Li4AlGa3O8 [P1] by r²SCAN+rVV10 (remark: doubtful: it includes the strain energy of another functional's geometry) => energy of formation -2.5 eV/atom
TaW3Mo2 [Cm], Zr substituting for Ta, 16.7% Zr by DFT-r2SCAN => lattice constant a 9.542 Å, lattice constant b 4.525 Å, lattice constant c 5.499 Å, mean distance from the doped site to its 8 nearest neighbours 2.800 Å, change in volume per atom 0.398 %
orthorhombic NiPdSi2(110) surface [Pmm2, No. 25], t_film = 4.6 Å by DFT-PBEsol => density of states within about 0.2 eV of the Fermi level 0.293 states/eV per atom
monoclinic AlBiO3(100) surface [C2/m, No. 12], t_film = 11.8 Å by PET-MAD-S 1.6+D3(BJ) (machine-learned potential) => surface energy 0.4 J/m2
CuPt-ordered InAlP2 [R3m], (11-20) surface, 8.0 Å film by HSE03 => computed smallest direct gap 2.262 eV; vs experiment: Al0.5In0.5P (alloy, F-43m): smallest direct gap = 2.61 eV (film, 6e+17 carriers per cm³, p-type cladding layer in laser structure, photoreflectance)
rhombohedral sodium bismuthate [R-3c, No. 167] by AM05 => highest zone-centre vibration of the computed cell 575.5 cm⁻¹
orthorhombic GaAu(001) surface [Pnma, No. 62], t_film = 6.5 Å by DFT-PBE => density of states within about 0.2 eV of the Fermi level 0.351 states/eV per atom
monoclinic HgPd2Pt [C2/m, No. 12] by MACE-MPA-0 (machine-learned potential) => bulk modulus 153 GPa
Tl2WCl6 [Fm-3m], (111) surface, 11.6 Å film by r²SCAN+SOC (remark: doubtful: it includes the strain energy of another functional's geometry) => surface energy 0.1 J/m2
monoclinic LiNa3C2O6 [Cm, No. 8] by DFT-PBEsol => highest zone-centre vibration of the computed cell 1473 cm⁻¹
orthorhombic BiSbS2I2 [Pmc21, No. 26], two-dimensional (2D) nanosheet, 2 ML by PBEsol+D3(BJ) => computed smallest direct gap 1.490 eV
rhombohedral ScSbSeTe2 [R3m, No. 160], two-dimensional (2D) nanosheet, thickness 1 layer by vdW-DF-C09 => cleavage energy 0.6 J/m2
NaBiSSe [Pmn21], (100) surface, 6.3 Å film by PBE0@PBE => computed band gap 2.5 eV
monoclinic In3TeSeS [Cm, No. 8], two-dimensional (2D) nanosheet, 3 ML by DFT (LDA) (remark: doubtful) => ionization energy 5.4 eV
monoclinic Na5Cl3I2 [C2/m, No. 12] by DFT-PBE (remark: doubtful) => hole mass (harmonic mean over directions) 1.130 m_e
γ-Ni3Mo(100) surface, t_film = 8.4 Å by DFT-PBEsol => density of states within about 0.2 eV of the Fermi level 0.902 states/eV per atom
RhNiAl2 [P4/mmm], (110) surface, 6.3 Å film by DFT-PBE => work function 4.7 eV
hexagonal VBiS4 [P-6m2, No. 187], Bi-site Pb, 1 of 4 replaced by r²SCAN+rVV10 (remark: doubtful: it includes the strain energy of another functional's geometry) => substitution energy 0.9 eV
trigonal ZnHgCdS3 [P3m1, No. 156], Cd-site Ag (site 2 of 2), 25% Ag substitution by DFT-r2SCAN => computed gap between filled and empty levels 0.000 eV, computed widest gap near the Fermi level 0.205 eV
antimony trisulfide, S-site I (6-fold site) in a sheet, biaxial strain ε∥ = -0.5%, I doping level 3.7% by DFT-PBEsol (remark: doubtful) => net spin moment of the cell 0.442 μB, largest spin moment on one atom 0.011 μB
gallium germanium telluride, neutral Ga vacancy in a sheet, simulation box of 24 atoms by DFT-PBE => computed gap between filled and empty levels 0.000 eV
rhombohedral Sn2SeTe [R-3m, No. 166], neutral Se vacancy, simulation box of 28 atoms by PW91 => largest spin moment on one atom 0.000 μB
Ga3AlAs4 [Amm2] by PBE+D3 => computed widest gap near the Fermi level 0.511 eV, computed gap between filled and empty levels 0.511 eV; vs experiment: Ga0.75Al0.25As (alloy, F-43m): band gap = 1.81 eV (film, 300 K, direct, reflectivity)
monoclinic PtSnS2Se2 [Pm, No. 6], Se-site I (next to 1 Pt and 2 Sn), 1 of 8 replaced by r²SCAN+D3(BJ) => lattice constant a 5.774 Å, lattice constant b 3.709 Å, lattice constant c 6.378 Å, mean distance from the doped site to its 3 nearest neighbours 3.000 Å, change in volume per atom 2.477 %